SrCuPtGe2 (space group I-4m2), Si substituting for Ge, 1 in 10 by BEEF-vdW → DOS within ~0.4 eV of E<sub>F</sub> 0.468 states/eV per atom
MgAu6 (space group P4/mmm), Ag substituting for Au (8-fold site), 1 in 24 by r2SCAN+SOC → DOS within ~0.4 eV of E<sub>F</sub> 0.274 states/eV per atom